Computed values

Within a mean-field microkinetic model on optB88-vdW//rev-vdW-DF2 (worse than guessing on published processes), Ir growth on Ir(111) by thermal ALD with the Ir(C2H4)2(acac)–O2–CH3OH pulsing sequence (doses: 10 Pa for 2 s then 100 Pa for 10 s then 100 Pa for 10 s, with 5 s purges, acac: acetylacetonate) (remark: this model missed its lab check; depends on steps whose barriers are unknown; the model has no sink for the precursor's carbon, so any that stays limits growth; no sign that the precursor is stable; near this end, the outcome rests on a by-product's vapour pressure, which is very unsure) is found to have a maximum deposition temperature within the ALD window, scanned from 50 to 400 °C of 300 °C.